When the recoil ejection of Cu from the surface of initially clean Cu(111) with 18.2 H atoms added per nm² (Cu launched straight out along the surface normal, E_recoil = 5.688 eV, 9×Cu-Cu + 3×Cu-H bonds, 0.85 Å under the highest atom, A = 0.66 nm², T = 0 K, one run) is calculated with r2SCAN molecular dynamics, the outward z-displacement of Cu at time 13.95 fs is 0.57 Å, the outward z-displacement of Cu at time 24.95 fs is 1.01 Å, the outward z-displacement of Cu at time 38.15 fs is 1.50 Å, the outward z-displacement of Cu at time 53.55 fs is 2.03 Å, the outward z-displacement of Cu at time 71.15 fs is 2.53 Å and the outward z-displacement of Cu at time 93.15 fs is 3.01 Å.